amorphous oxide of In and Zn in the atomic ratio 1:2, Zn atom (bonded to 4 O; 2.12 Å from the defect) at an O vacancy (charge 0; the missing O was bonded to 5 Zn; nearest metals Zn at 1.7 Å, Zn at 1.8 Å, Zn at 2.0 Å, Zn at 2.1 Å and Zn at 2.5 Å)
functional: LAK on r2SCAN geometries
remark: such values missed their lab check; a learned potential made the glass; it may ionize in a larger cell
C_Q(⁶⁷Zn): 21.9 MHz